## slab model of the monoclinic HfO<sub>2</sub> (-111) surface (P21/c, free-standing, 3 cation layers), with 4 H2O taken up on each face per 44 Å² cell
r2SCAN+rVV10 results
remark: not checked against measurements
effective coordination number in cation layer 1 from the surface, averaged over both faces: 6.7
effective coordination number in cation layer 2 from the surface, averaged over both faces: 6.8

## a free-standing (211) film of 5 cation layers cut from antipolar orthorhombic (Pbca) Hf0.5Zr0.5O2, indexed on a 10.0 × 5.2 × 5.1 Å cell, Hf and Zr in alternate planes, with 3 HF taken up on each face per 90 Å² cell
r2SCAN+rVV10 results
remark: not checked against measurements; sensitive to the arrangement of H
effective coordination number CN_eff for cation plane 1, starting from the termination with the higher vacuum level: 6.3
effective coordination number CN_eff for cation plane 2, starting from the termination with the higher vacuum level: 6.8
effective coordination number CN_eff for cation plane 3, starting from the termination with the higher vacuum level: 6.9
effective coordination number CN_eff for cation plane 4, starting from the termination with the higher vacuum level: 6.8
effective coordination number CN_eff for cation plane 5, starting from the termination with the higher vacuum level: 6.4

## free-standing ZrO<sub>2</sub> slab (parent phase: polar orthorhombic Pca21, orientation: (100), cation layers: 6), polar axis c, with 1 × (3 O replaced by 2 N) on each face per 26 Å² cell
r2SCAN+rVV10 results
remark: not checked against measurements
effective coordination number in cation layer 1 from the surface, averaged over both faces: 4.9
effective coordination number in cation layer 2 from the surface, averaged over both faces: 6.0
effective coordination number in cation layer 3 from the surface, averaged over both faces: 6.8